DFT results

Compound & Space group & System & Theory & Result \\
\hline
SrPt2Cd3 & P6/mmm & - & DFT (r2SCAN) & density 10.24 g/cm³; mean distance to the nearest neighbour 2.887 Å; lattice constant a 5.876 Å; lattice constant c 4.418 Å; mean distance from the Cd site to its 8 nearest neighbours 2.862 Å \\
Zr3HfSc & Cm & - & DFT (r2SCAN) & density 7.111 g/cm³; mean distance to the nearest neighbour 3.181 Å; lattice constant a 10.12 Å; lattice constant b 4.508 Å; lattice constant c 7.166 Å; β of the conventional cell 134.8 ° \\
WZr2N3 & P-3m1 & - & DFT (r2SCAN) & density 9.981 g/cm³; mean distance to the nearest neighbour 2.231 Å; lattice constant a 3.203 Å; lattice constant c 7.647 Å; mean distance from the W site to its 6 nearest neighbours 2.189 Å \\
Ni3CoSi8 & Pm-3m & uniaxial strain ε = -1.5% along [110] & DFT (r2SCAN) & density 5.012 g/cm³; mean distance to the nearest neighbour 2.299 Å; shortest distance from Si to its first shell of neighbours 2.290 Å; longest distance from Si to its first shell of neighbours 2.324 Å; mean transverse strain 0.447 % \\
Sn3C2Si3 & P3m1 & - & DFT (r2SCAN) & density 5.218 g/cm³; mean distance to the nearest neighbour 2.147 Å; lattice constant a 3.115 Å; lattice constant c 17.59 Å; mean distance from the C site to its 4 nearest neighbours 1.939 Å \\
Mo2Nb & Cmcm & - & DFT (r2SCAN) & density 9.641 g/cm³; mean distance to the nearest neighbour 2.724 Å; lattice constant a 3.195 Å; lattice constant b 13.62 Å; lattice constant c 4.511 Å; mean distance from the Nb site to its 14 nearest neighbours 2.959 Å \\
Bi2CuLa & P4/nmm & - & DFT (r2SCAN) & density 9.588 g/cm³; mean distance to the nearest neighbour 3.024 Å; lattice constant a 4.593 Å; lattice constant c 10.19 Å; mean distance from the Cu site to its 4 nearest neighbours 2.753 Å \\
MoVSe4 & P-6m2 & - & r2SCAN+rVV10 & density 6.217 g/cm³; mean distance to the nearest neighbour 2.509 Å; lattice constant a 3.318 Å; lattice constant c 12.96 Å; mean distance from the V site to its 6 nearest neighbours 2.487 Å \\
ZnSiN2 & I-42d & - & DFT (r2SCAN) & density 4.931 g/cm³; mean distance to the nearest neighbour 1.819 Å; lattice constant a 4.441 Å; lattice constant c 8.299 Å; mean distance from the Zn site to its 4 nearest neighbours 2.039 Å \\
ReNbS3Se & P3m1 & - & rVV10 & density 6.402 g/cm³; mean distance to the nearest neighbour 2.483 Å; lattice constant a 3.358 Å; lattice constant c 12.07 Å; mean distance from the Re site to its 6 nearest neighbours 2.491 Å \\
B7AlN4P4 & P3m1 & - & DFT (r2SCAN) & density 3.108 g/cm³; mean distance to the nearest neighbour 1.708 Å; lattice constant a 2.974 Å; lattice constant c 19.71 Å \\
Al2PtNi2Ca & Cmmm & - & DFT (r2SCAN) & density 7.176 g/cm³; mean distance to the nearest neighbour 2.542 Å; lattice constant a 5.190 Å; lattice constant b 9.484 Å; lattice constant c 3.822 Å; mean distance from Ni to its 8 nearest neighbours 2.530 Å \\